According to r²SCAN+rVV10, a freestanding MgO thin film with (100) surfaces and 6 cation layers derived from the Fm-3m rocksalt structure (without adsorbed species) (remark: not checked against measurements) has a mean QTAIM charge of the cations in cation plane 1 from the surface (top and bottom averaged) of 1.68 e, a mean QTAIM charge of the cations in cation plane 2 from the surface (top and bottom averaged) of 1.67 e and a mean QTAIM charge of the cations in cation plane 3 from the surface (top and bottom averaged) of 1.67 e.

At the PBE0-D3(BJ)//ωB97X-D3(BJ) level, the gas-phase ion-pair formation e⁻ + Li(MeCp) → Li⁺ + MeCp⁻ + e⁻ (remark: not checked against measurements) shows a thermodynamic energy threshold E_thr at 0 K of 7.37 eV.

At the r²SCAN-D4//ωB97X-D3(BJ) level, the gas-phase dissociation SnCl2I2 → SnCl2I + I (remark: not checked against measurements) shows a bond dissociation energy (BDE) at 0 K of 2.26 eV.

At the HSE06 ΔSCF on r²SCAN+rVV10 geometries level, an O atom (in C2H3O2; bonded to C, and to 2 Hf of the surface) of reacted acetic acid (split into C2H3O2 (on Hf) and H (on N)) on aminated (001)-oriented monoclinic HfO2 with surface densities of 3.8 nm⁻² for bridging NH2 and 3.8 nm⁻² for bridging OH (surface coverage 0.95 nm⁻²) (remark: not checked against measurements; the surface is metastable, as it has a lower form; other products may be lower) shows an O 1s binding energy shift relative to O bonded to C in gas-phase AcOH of -1.78 eV.

According to harmonic transition-state theory on optB88-vdW//rev-vdW-DF2, the MoO(C2H5)Cl2 + H → MoOCl2 + C2H6 reaction with all species adsorbed on Mo(110) (remark: the same calculation in rev-vdW-DF2 missed its lab check on barriers; the saddle is only one stage's, and another may be higher; DFT didn't follow the whole path) has a base-10 logarithm of the per-site forward rate constant in s⁻¹ at 200 °C and unit coverages of -1.9, a base-10 logarithm of the per-site forward rate constant in s⁻¹ at 300 °C and unit coverages of 0.7, a base-10 logarithm of the per-site forward rate constant in s⁻¹ at 400 °C and unit coverages of 2.5 and a log10 kb (s⁻¹ per site, unit coverages) at 300 °C of 2.7.

According to r²SCAN+rVV10, the reaction SiH2Cl2(g) → SiHCl2* + H* (dissociative adsorption) at the two atoms of the upper terrace's last dimer (bare Si and bare Si) on otherwise H-covered Si(001)-2×1 with rebonded SB steps (4.73 nm² cell) has a Si-Si internuclear distance across the new bond in the optimized product structure of 2.32 Å and a length of the newly formed H-Si bond in the product of 1.49 Å.

According to DFT (r2SCAN), an O atom (bonded to 3 In and 1 Ga; 3.88 Å from the defect) at an O vacancy (charge +2; the missing O was bonded to 3 In and 1 Ga; nearest metals Ga at 2.1 Å, In at 2.4 Å, In at 2.6 Å, Ga at 3.2 Å and In at 3.3 Å) in a-In-Ga-O (cation ratio In:Ga = 2:1) (remark: not checked against measurements; a learned potential made the glass; without the cell's charged background, about 0.2 eV higher per unit of positive charge; with the core hole its sign may differ) has an O 1s BE shift (initial state only) vs. mean O BE of the defect-free film of -0.20 eV and an initial-state O 1s core-level shift (CLS) from the same atom's binding energy in the pristine structure of -0.08 eV.

According to ωB97X-D3(BJ), the homogeneous gas reaction in which Ir(CH2CHCH2)(CO)3 and Si2H6 swap ligands to yield IrH(CO)3 and CH2CHCH2SiH2SiH3 has a singlet TS entropy with respect to the isolated reactants (step 2 of 2, 298 K, 1 bar) of -161.4 J/(mol K) and a change in zero-point energy from the free reactants to the transition state of step 2 of 2 on the singlet surface of 3.7 kJ mol⁻¹.